Simulation summary

Within PET-MAD-S 1.6 (machine-learned potential), Li4Mg2Cd2BiSb3 (Fmm2) is found to have a V/N of 25.0 A^3/atom.
NbCu (P4/mmm) was studied in TPSS, where its ΔEf equals 0.10 eV per atom.
NaLaS2 (R-3m) was studied in DFT-LDA, where its V/N equals 23.9 A^3/atom.
Within r2SCAN+SOC, Ta3Tl (P4/mmm) is found to have a DOS near EF (about ±0.2 eV) of 0.507 states/eV per atom and a ⟨vF⟩ of 3.767 10⁵ m/s.
Ge2N2O (Cmc21) (-1% uniaxial strain along [010]) was studied in r²SCAN, where its static k value equals 7.1.
Within GW (G₀W₀@HSE06), HfSnPtSe6 (Cm) (on the lattice of TiSnPtSe6) is found to have a calculated energy band gap of 1.54 eV.
YNiHgGe2 (I-4m2) was studied in HISS, where its V/N equals 18.3 A^3/atom.
Ga4GeAs2Se (I-42m) was studied in HSE, where its calculated Eg^dir equals 1.187 eV and its reciprocal of the direction-averaged inverse hole effective mass equals 0.138 m_0.
CuBTeSe (Cc) was studied in GGA-PBEsol, where its ΔEf equals 0.03 eV per atom.
Within r2SCAN+rVV10, Sr2Cr3As2O2 (I-4m2) is found to have a calculated energy band gap of 0.00 eV.
Within HSE, η-Ti3N2 is found to have a V/N of 11.0 A^3/atom.
ZrTaPd10 (C2/m) was studied in DFT-LDA (remark: doubtful: it includes the strain energy of another functional's geometry), where its ΔEf equals -0.51 eV per atom.